Calculated properties

decomposition of adsorbed CHNH<sub>2</sub> to adsorbed NH<sub>2</sub> and adsorbed CH on Ni/Si-terminated NiSi(111) by rev-vdW-DF2 (remark: this method missed its lab check) => E<sub>TS</sub> − E<sub>IS</sub>, with the adsorbed reactant as initial state 0.70 eV
the reaction BH2OC(CH3)(CHC(CH3)(O))* → acac* + BH2* on Ru(10-15), acac: acetylacetonate by optB88-vdW//rev-vdW-DF2 (remark: the same calculation in rev-vdW-DF2 missed its lab check) => E<sub>TS</sub> − E<sub>IS</sub>, with the adsorbed reactant as initial state 0.75 eV, E<sub>TS</sub> − E(gas-phase reactant) -2.17 eV
dissociation of adsorbed C<sub>6</sub>H<sub>6</sub> into adsorbed cyclo[CCHCHCHCHCH] and adsorbed H on Ni(111) by rev-vdW-DF2 (remark: this method missed its lab check) => E<sub>TS</sub> − E<sub>IS</sub>, with the adsorbed reactant as initial state 1.28 eV, E<sub>TS</sub> − E(gas-phase reactant) -0.51 eV
CH<sub>2</sub>CHCH<sub>2</sub>* → CH<sub>2</sub>CHCH* + H* on Co/Si-terminated CoSi(100) by rev-vdW-DF2 (remark: this method missed its lab check; the barrier may be too low, as DFT didn't follow the whole path) => E<sub>TS</sub> − E<sub>IS</sub>, with the adsorbed reactant as initial state 1.27 eV
dissociation of Ti(CH<sub>3</sub>CH(CH<sub>3</sub>)O)(NH<sub>2</sub>)* into Ti(NH<sub>2</sub>)* and CH<sub>3</sub>CH(CH<sub>3</sub>)O* on N/Ti-terminated TiN(100) by r2SCAN+rVV10//rev-vdW-DF2 (remark: the same calculation in rev-vdW-DF2 missed its lab check; the saddle has no imaginary mode on a rigid slab) => E<sub>TS</sub> − E<sub>IS</sub>, with the adsorbed reactant as initial state 2.19 eV
reaction Mo(PhEt)* → Mo* + PhEt* on Mo(321), PhEt: ethylbenzene by r2SCAN+rVV10//rev-vdW-DF2 (remark: the same calculation in rev-vdW-DF2 missed its lab check; the barrier may be too low, as DFT didn't follow the whole path) => E<sub>TS</sub> − E<sub>IS</sub>, with the adsorbed reactant as initial state 0.93 eV
loss of one H atom from adsorbed SiH<sub>2</sub>Cl to the Rh(211) surface, leaving SiHCl* and H* by rev-vdW-DF2 (remark: this method missed its lab check; a bond is so stretched that an adsorbate may be little more than its pieces) => E<sub>TS</sub> − E<sub>IS</sub>, with the adsorbed reactant as initial state 0.00 eV
loss of one Br atom from adsorbed SiHBr to the W(110) surface, leaving SiH* and Br* by RPBE//rev-vdW-DF2 => E<sub>TS</sub> − E<sub>IS</sub>, with the adsorbed reactant as initial state 0.56 eV
loss of one H atom from adsorbed CH<sub>3</sub>CHO to the Ir(211) surface, leaving CH<sub>3</sub>CO* and H* by RPBE//rev-vdW-DF2 => E<sub>TS</sub> − E<sub>IS</sub>, with the adsorbed reactant as initial state 0.05 eV, E<sub>TS</sub> − E(gas-phase reactant) -0.80 eV
the reaction cyclo[CCCHCHCH]* → CCHCHCHC* on Si-terminated Mo3Si(110) by r2SCAN+rVV10//rev-vdW-DF2 (remark: the same calculation in rev-vdW-DF2 missed its lab check) => E<sub>TS</sub> − E<sub>IS</sub>, with the adsorbed reactant as initial state 1.19 eV
the reaction Ti(N(CH3)2)2* → Ti(CH3NCH2)(N(CH3)2)* + H* on Si/Ti-terminated C54-TiSi2(131) (axes a < b < c) by optB88-vdW//rev-vdW-DF2 (remark: the same calculation in rev-vdW-DF2 missed its lab check) => E<sub>TS</sub> − E<sub>IS</sub>, with the adsorbed reactant as initial state 0.55 eV
reaction Al(Me-amd)Cl* → AlCl* + Me-amd* on Al-terminated θ-CuAl2(001), Me-amd: N,N'-dimethylacetamidinate by RPBE//rev-vdW-DF2 (remark: the saddle has no imaginary mode on a rigid slab) => E<sub>TS</sub> − E<sub>IS</sub>, with the adsorbed reactant as initial state 0.26 eV
the reaction Si2Cl6* → SiCl2SiCl3* + Cl* on Si-terminated PtSi(011) (axes b < a < c) by r2SCAN+rVV10//rev-vdW-DF2 (remark: the same calculation in rev-vdW-DF2 missed its lab check) => E<sub>TS</sub> − E<sub>IS</sub>, with the adsorbed reactant as initial state 0.38 eV, E<sub>TS</sub> − E(gas-phase reactant) -0.19 eV
the reaction Al(C2H5)3I* → Al(C2H5)3* + I* on Al-terminated Al3Ta(110) by r2SCAN+rVV10//rev-vdW-DF2 (remark: the same calculation in rev-vdW-DF2 missed its lab check; only an estimate, as no saddle converged) => E<sub>TS</sub> − E<sub>IS</sub>, with the adsorbed reactant as initial state 0.35 eV
reaction Rh(Me-amd)(CO)2* → Rh(CO)2* + Me-amd* on Al/Rh-terminated RhAl(110), Me-amd: N,N'-dimethylacetamidinate by r2SCAN+rVV10//rev-vdW-DF2 (remark: the same calculation in rev-vdW-DF2 missed its lab check) => E<sub>TS</sub> − E<sub>IS</sub>, with the adsorbed reactant as initial state 0.09 eV, E<sub>TS</sub> − E(gas-phase reactant) -3.32 eV
HI* → H* + I* on Al/Ir-terminated IrAl(110) by r2SCAN+rVV10//rev-vdW-DF2 (remark: the same calculation in rev-vdW-DF2 missed its lab check; the saddle is mainly another motion than the bond's breaking) => E<sub>TS</sub> − E<sub>IS</sub>, with the adsorbed reactant as initial state 0.01 eV, E<sub>TS</sub> − E(gas-phase reactant) -0.74 eV